1. adsorbate-free W (110) facet, surface W atom (bonded to 10 W, and to Ti and Br of the adsorbate; level with the adsorbate-free surface's top heavy atom; one of 4 alike) beside reacted TiBr4 (split into Br2Ti (on W) and 2 × Br (on W)), surface coverage 0.88 nm⁻²: PBEsol ΔSCF on r²SCAN+rVV10 geometries (remark: its lab check passed, but had no case like this; other products may be lower) core-level W 4f7/2 binding energy (from the Fermi level, calibrated to one measured line) 31.12 eV, core-level W 4f7/2 binding-energy shift (relative to the substrate's own line) -0.27 eV